{"formula": "iron(III) oxyfluoride", "sg": "Pnma", "xc": "r2SCAN+U", "surface energy weighted by Wulff facet area fractions [J/m^2]": 0.75, "area fraction of the dominant facet family in the Wulff shape [%]": 43, "flatness of the Wulff construction": 1.91, "elongation of the crystal's equilibrium form": 1.12, "Wadell sphericity of the Wulff polyhedron": 0.85, "formation energy of a 5 nm nanoparticle [eV/atom]": -2.021}